First-principles data

## manganese sulfide (#119)
RPA@r²SCAN results
remark: doubtful: it includes the strain energy of another functional's geometry
formation energy per atom: -1.15 eV atom⁻¹
measured: MnS (α, Fm-3m): formation enthalpy = -49.5 kcal/mol (298 K)